Calculated properties

According to N12, Zn2AgPd [Fm-3m, No. 225] has a bulk modulus of 124 GPa.
At the PBEsol level, Cs6Br5Cl [P-62m, No. 189] shows a bulk modulus of 13 GPa.
At the HSE06 level, PtNb7 [I4/mmm, No. 139] shows a bulk modulus of 203 GPa.
At the PBEsol level, ordered Ba0.5Sr0.5Ca2P2 [C2/m, No. 12] shows a bulk modulus of 43 GPa.
According to BLYP, ZnSr2O2Cl2 [I4/mmm, No. 139] has a bulk modulus of 45 GPa.
According to PET-MAD-S 1.6 (machine-learned potential), Pb3Si5 [Pmm2, No. 25] has a bulk modulus of 57 GPa.
At the MACE-MPA-0 (machine-learned potential) level, RuFeB2 [Imm2, No. 44] shows a bulk modulus of 197 GPa.
At the HSE06 level, PtMo3Nb4 [Pmmm, No. 47] shows a bulk modulus of 239 GPa.